Hf2ZrSb (Cmcm) by r²SCAN → bulk elastic modulus 113 GPa
MoB3 (R-3m) by r²SCAN → bulk elastic modulus 280 GPa
LuCu<sub>4</sub>Be (P-6m2) by r²SCAN → bulk elastic modulus 126 GPa
Li<sub>4</sub>CrCl<sub>6</sub>F (R3m) by r²SCAN+U → bulk elastic modulus 23 GPa
LiVO3 (R-3) by r²SCAN → bulk elastic modulus 101 GPa
Cs<sub>2</sub>Mg<sub>3</sub>SnP<sub>4</sub> (Cm) by r²SCAN → bulk elastic modulus 37 GPa
MgHgZn<sub>2</sub>S<sub>4</sub> (I-42m) by r²SCAN → bulk elastic modulus 68 GPa
La<sub>2</sub>Pd<sub>2</sub>O<sub>5</sub> (P4<sub>2</sub>/m) by r²SCAN → bulk elastic modulus 144 GPa
MgAuZn (Pnma) by r²SCAN → bulk elastic modulus 79 GPa
L10 MnIr (P4/mmm) by r²SCAN → bulk elastic modulus 225 GPa
Cs<sub>2</sub>Ba(TeO<sub>3</sub>)<sub>2</sub> (R-3m) by r²SCAN → bulk elastic modulus 30 GPa
pseudobrookite ferric titanate by r²SCAN+U → bulk elastic modulus 189 GPa
KLiTiF<sub>6</sub> (P312) by r²SCAN → bulk elastic modulus 31 GPa
Sc<sub>2</sub>Hf<sub>2</sub>N<sub>3</sub> (C2/m) by r²SCAN → bulk elastic modulus 190 GPa
BaGdZn2Ge2 (P63/mmc) by r²SCAN → bulk elastic modulus 63 GPa
wadsleyite (magnesium orthosilicate) by r²SCAN → bulk elastic modulus 172 GPa; vs observed: bulk modulus = 166 GPa (wadsleyite (β), linear P-V fit, uncertainty 40 GPa, static compression XRD)